Calculated properties

crystal & space group & system & method & remark & result \\
\hline
monoclinic BiSbSe$_4$ & C2/m, monoclinic & - & r2SCAN+D3(BJ) & doubtful: it relaxed to a cell whose proportions differ from the given one's by over 8% & average DOS within approximately ±0.2 eV of the Fermi level 0.256 states/eV per atom \\
trigonal C$_2$HfZr$_2$ & P3m1, trigonal & - & PBEsol & - & average DOS within approximately ±0.2 eV of the Fermi level 0.250 states/eV per atom \\
tetragonal FeMn$_3$Ti$_4$ & P4/mmm, tetragonal & biaxial ε$_∥$ = +3%, (100) plane & AM05 & - & average DOS within approximately ±0.2 eV of the Fermi level 1.013 states/eV per atom \\
HfTiV2N4 & Pmm2 & - & TPSS & - & average DOS within approximately ±0.2 eV of the Fermi level 0.607 states/eV per atom \\
tetragonal BiCuFe & P4/nmm, tetragonal & +0.8% strain applied along the [001] axis & PBEsol & - & average DOS within approximately ±0.2 eV of the Fermi level 0.404 states/eV per atom; spin polarization near the Fermi level -8.29 %; maximum spin magnetic moment on a single atom 2.477 μB; element-resolved orbital moment for the most magnetic element 0.115 μB; energy difference ΔE with respect to the unstrained lattice 0.199 meV/atom; uniaxial stress σ (positive in tension) 0.608 GPa \\
hexagonal CSbV$_2$ & P6$_3$/mmc, hexagonal & - & v2-sregTM & - & average DOS within approximately ±0.2 eV of the Fermi level 0.968 states/eV per atom \\
tetragonal Pt$_3$Sb$_4$Sr$_2$Zr & P-4m2, tetragonal & - & AM05 & - & average DOS within approximately ±0.2 eV of the Fermi level 0.446 states/eV per atom \\
C40 NbSi$_2$ & P6$_2$22, hexagonal & - & r2SCAN+rVV10 & - & average DOS within approximately ±0.2 eV of the Fermi level 0.351 states/eV per atom; total energy with respect to the P6422 structure 0.00 meV/atom \\